Within r2SCAN+D3(BJ)-ATM, the Va$_\text{Sr}$[0] defect (16-fold site) in monoclinic Li$_{4}$Sr$_{3}$Si$_{2}$N$_{6}$ [C2/m, no. 12] (45-atom simulation cell, with respect to the elemental phases) is found to have a defect formation enthalpy ΔH$_{f}$ of 4.36 eV.
Within PET-MAD-S 1.6 (machine-learned potential), the Au$_\text{Sn}$[0] defect in trigonal Zr$_{6}$AuSn$_{2}$ [P31m, no. 157] (27-atom simulation cell, with respect to the elemental phases) is found to have a defect formation enthalpy ΔH$_{f}$ of 0.84 eV.
The Va$_\text{Al}$[0] defect (4-fold site) in tetragonal BaZnAl$_{3}$ [I4mm, no. 107] (45-atom simulation cell, with respect to the elemental phases) was studied in HSE06 hybrid DFT (remark: doubtful: it includes the strain energy of another functional's geometry), where its defect formation enthalpy ΔH$_{f}$ equals 1.41 eV.
Within DFT (PBEsol), a neutral Ba vacancy (site 1 of 2) in Ba3YFe2O9 [P-3m1] (30-atom cell, from the pure elements) is found to have a defect formation enthalpy ΔH$_{f}$ of 7.99 eV.
A neutral Sc-on-Hf antisite in MgSc2HfO6 [R3] (40-atom cell, from the pure elements) was studied in PET-OMat-S (machine-learned potential), where its defect formation enthalpy ΔH$_{f}$ equals 2.08 eV.
The Va$_\text{Sn}$[0] defect (3-fold site) in monoclinic Sn$_{2}$OF$_{2}$ [C2/m, no. 12] (30-atom simulation cell, with respect to the elemental phases) was studied in HSE06 hybrid DFT (remark: doubtful: it includes the strain energy of another functional's geometry), where its defect formation enthalpy ΔH$_{f}$ equals 2.62 eV.
Within DFT (PBEsol), a neutral Ca vacancy (site 3 of 4) in Ca7Sn2GeN2 [Cmmm] (24-atom cell, from the pure elements) is found to have a defect formation enthalpy ΔH$_{f}$ of 3.27 eV.
The Zr$_\text{Pd}$[0] defect in cubic ZrCo$_{4}$Pd [F-43m, no. 216] (24-atom simulation cell, with respect to the elemental phases) was studied in MACE-MPA-0 (machine-learned potential), where its defect formation enthalpy ΔH$_{f}$ equals -0.54 eV.
A neutral Pt-on-Mg antisite (next to 8 Mg and 2 Pt) in SrMg11Pt [P-1] (26-atom cell, from the pure elements) was studied in DFT-LDA (remark: doubtful: it includes the strain energy of another functional's geometry), where its defect formation enthalpy ΔH$_{f}$ equals -1.50 eV.
Within r2SCAN+D3(BJ), the Va$_\text{Au}$[0] defect (next to 8 Ag and 4 Au) in orthorhombic Au$_{5}$Ag$_{4}$In$_{2}$ [Pbam, no. 55] (44-atom simulation cell, with respect to the elemental phases) is found to have a defect formation enthalpy ΔH$_{f}$ of 0.82 eV.
The Va$_\text{Mg}$[0] defect in tetragonal MgScCo$_{4}$B$_{4}$ [P4/mmm, no. 123] (40-atom simulation cell, with respect to the elemental phases) was studied in TM (remark: doubtful: it includes the strain energy of another functional's geometry), where its defect formation enthalpy ΔH$_{f}$ equals 3.08 eV.
The Va$_\text{Pt}$[0] defect (site 3 of 5) in trigonal PtSeTe [P3m1, no. 156] (45-atom simulation cell, with respect to the elemental phases) was studied in optB88-vdW (remark: doubtful: it includes the strain energy of another functional's geometry), where its defect formation enthalpy ΔH$_{f}$ equals 1.30 eV.